DFT results

Crystal & System & Theory & Remark & Result \\
\hline
θ-CuAl2/Cl/θ-CuAl2 stack ((110) leads, Al-terminated bottom lead, Al2-terminated top lead, 11.5 Cl atoms/nm²) & sequence from the lowest layer up, close-packed atomic rows parallel to each other & DFT (PBEsol) & the same calculation in r2SCAN missed its lab check; an idealized interface; a small or negative work is unsure; a lower structure may exist & interface-stack work of separation, weakest plane 0.02 J/m² \\
Σ3 (110)//(114) asymmetric [1-10] tilt boundary of a rock-salt TaC bicrystal & - & DFT (PBEsol) & not checked against measurements; the cut leaves faces that lie above the crystal's plain ones & W_sep (work of separation) 5.30 J/m² \\
the Σ3 (110)/(114)[1-10] asymmetric tilt grain boundary in fcc Al & - & DFT (r2SCAN) & not checked against measurements & W_sep (work of separation) 1.87 J/m² \\
the Σ25 (710)[001] symmetric tilt grain boundary in diamond-cubic Si & - & DFT (r2SCAN) & not checked against measurements & W_sep (work of separation) 2.37 J/m² \\
the Σ65 (740)[001] symmetric tilt grain boundary in fcc Ir & - & DFT (r2SCAN) & not checked against measurements & W_sep (work of separation) 4.70 J/m² \\
(21-31) twin in WC-type TaN & - & DFT (PBEsol) & not checked against measurements & W_sep (work of separation) 4.00 J/m² \\
the CsCl-type RuAl(110) / 7.9 H atoms per nm² / CsCl-type RuAl(110) junction & listed from the bottom up, close-packed rows parallel & RPBE & the same calculation in r2SCAN missed its lab check; an idealized interface & interface-stack work of separation, weakest plane 2.85 J/m² \\
twin boundary with (431) boundary plane in MoSi2 (C11b structure) & - & RPBE & not checked against measurements & W_sep (work of separation) 2.73 J/m² \\
the fcc Cu(111) / 12 F atoms per nm² / fcc Cu(111) junction & listed from the bottom up, close-packed rows parallel, the two leads aligned & RPBE & the same calculation in r2SCAN missed its lab check; an idealized interface & interface-stack work of separation, weakest plane 0.22 J/m² \\
the fcc Rh(111) / 7.1 O atoms per nm² / fcc Rh(111) junction & listed from the bottom up, close-packed rows parallel, the two leads aligned & DFT (r2SCAN) & this method missed its lab check; an idealized interface; it has moments that may be an artifact; a lower structure may exist & interface-stack work of separation, weakest plane 2.49 J/m² \\
the Σ33 (225)[1-10] symmetric tilt grain boundary in bcc Mo & - & DFT (r2SCAN) & not checked against measurements & W_sep (work of separation) 4.74 J/m² \\
CsCl-type IrAl with a Σ3 (11-1)/(-1-15)[1-10] asymmetric tilt grain boundary & - & DFT (r2SCAN) & not checked against measurements & W_sep (work of separation) 4.27 J/m² \\
the Σ5 (210)[001] symmetric tilt grain boundary in bcc Nb & - & RPBE & not checked against measurements & W_sep (work of separation) 3.04 J/m² \\
Σ5 (210)[001] symmetric tilt grain boundary in CsCl-type NiAl & - & RPBE & not checked against measurements & W_sep (work of separation) 2.67 J/m² \\
Σ9 (111)/(-1-15)[1-10] asymmetric tilt grain boundary in bcc Ta & - & DFT (r2SCAN) & not checked against measurements; may depend on the cell's size & W_sep (work of separation) 4.42 J/m² \\
W-W contact between bcc (110) faces with interfacial Si at 12.3 at/nm² & sequence from the lowest layer up, close-packed atomic rows parallel to each other & DFT (r2SCAN) & this method missed its lab check; an idealized interface & interface-stack work of separation, weakest plane 3.73 J/m² \\